DFT results

amorphous O60Y40, Ge on the Y site (GeY), arithmetic mean over sites by DFT-HSE06 (remark: this method failed its lab check; a learned potential made the glass) -> (+/0) CTL above the VBM 3.90 eV, (+/0) CTL below the CBM 1.26 eV, (0/−) CTL above the VBM 2.26 eV, (0/−) CTL below the CBM 2.90 eV, (+/−) CTL above the VBM 3.08 eV, (+/−) CTL below the CBM 2.08 eV
amorphous Hf16.67O66.67Si16.67, Re on the Hf site (ReHf), arithmetic mean over sites by DFT-HSE06 (remark: this method failed its lab check; a learned potential made the glass) -> (0/−) CTL above the VBM 4.06 eV, (0/−) CTL below the CBM 1.88 eV, (2+/0) CTL above the VBM 2.49 eV, (2+/0) CTL below the CBM 3.45 eV
amorphous N18.18O45.45Si36.36, Mo on the Si site (MoSi), arithmetic mean over sites by DFT-HSE06 (remark: this method failed its lab check in oxides; a learned potential made the glass; HSE06 spreads holes too much in silica; often metastable) -> (2+/+) CTL above the VBM -0.22 eV, (2+/+) CTL below the CBM 5.67 eV
amorphous Hf33.33O66.67, Ag on the Hf site (AgHf), arithmetic mean over sites by DFT-HSE06 (remark: this method failed its lab check; a learned potential made the glass) -> (0/−) CTL above the VBM 1.27 eV, (0/−) CTL below the CBM 4.35 eV, (−/2−) CTL above the VBM 1.76 eV, (−/2−) CTL below the CBM 3.85 eV, (2−/3−) CTL above the VBM 2.38 eV, (2−/3−) CTL below the CBM 3.24 eV
amorphous Al50N50, N-site vacancy (VN), arithmetic mean over sites by DFT-HSE06 (remark: this method failed its lab check in oxides; a learned potential made the glass) -> (3+/2+) CTL above the VBM 1.23 eV, (3+/2+) CTL below the CBM 2.29 eV, (2+/+) CTL above the VBM 1.02 eV, (2+/+) CTL below the CBM 2.49 eV, (+/0) CTL above the VBM 2.90 eV, (+/0) CTL below the CBM 0.62 eV
amorphous Hf18.18N18.18O45.45Si18.18, F on the O site (FO), arithmetic mean over sites by DFT-HSE06 (remark: this method failed its lab check in oxides; a learned potential made the glass; the carrier often lies away from the defect) -> (+/0) CTL above the VBM 3.70 eV, (+/0) CTL below the CBM 0.68 eV
amorphous Al20La20O60, interstitial Cu atom (Cu_i), arithmetic mean over sites by DFT-HSE06 (remark: this method failed its lab check; a learned potential made the glass) -> (0/−) CTL above the VBM 3.79 eV, (0/−) CTL below the CBM 1.48 eV, (+/−) CTL above the VBM 4.04 eV, (+/−) CTL below the CBM 1.23 eV
amorphous Al40O60, Os on the Al site (OsAl), arithmetic mean over sites by DFT-r2SCAN (remark: the same calculation in HSE06 failed its lab check; a learned potential made the glass) -> (3+/2+) CTL above the VBM -0.19 eV, (2+/+) CTL above the VBM 1.01 eV, (+/0) CTL above the VBM 2.10 eV, (0/−) CTL above the VBM 2.96 eV